Computed values

ordered AgMg₂.₅Cd₁.₅I₉ (space group P321) by r²SCAN+rVV10 → crystal density 5.07 g cm⁻³, ΔE vs. competing phases 15 meV/atom, cohesive energy of the solid 2.53 eV per atom
B11 CuTi by r2SCAN meta-GGA → crystal density 6.56 g cm⁻³, ΔE vs. competing phases -10 meV/atom, cohesive energy of the solid 4.43 eV per atom, total DOS at the Fermi energy 0.58 per eV per atom; vs lab value: CuTi (amorphous): density = 6.25 g/cm³
Cu₃CsSe₃ (space group P6₃/mcm) by r²SCAN+rVV10 → crystal density 3.79 g cm⁻³, ΔE vs. competing phases 233 meV/atom, cohesive energy of the solid 3.36 eV per atom, total DOS at the Fermi energy 0.67 per eV per atom
Nb₇Zr (space group P4/mmm) by r2SCAN meta-GGA → crystal density 8.28 g cm⁻³, ΔE vs. competing phases 48 meV/atom, cohesive energy of the solid 6.29 eV per atom, total DOS at the Fermi energy 1.55 per eV per atom
PbBrCl (space group Pnma) by r2SCAN meta-GGA → crystal density 6.36 g cm⁻³, ΔE vs. competing phases -7 meV/atom, cohesive energy of the solid 3.06 eV per atom
PdNa₂S₂ (space group Cmc2₁) by r2SCAN meta-GGA → crystal density 3.63 g cm⁻³, ΔE vs. competing phases -25 meV/atom, cohesive energy of the solid 3.43 eV per atom
Ag₃LuTe₃ (space group R3̄) by r²SCAN+rVV10 → crystal density 7.82 g cm⁻³, ΔE vs. competing phases 23 meV/atom, cohesive energy of the solid 3.65 eV per atom
BeNaSb (space group P6₃/mmc) by r²SCAN+rVV10 → crystal density 3.76 g cm⁻³, ΔE vs. competing phases 4 meV/atom, cohesive energy of the solid 2.89 eV per atom; vs lab value: density = 3.71 g/cm³ (Ni2In type, directly measured density)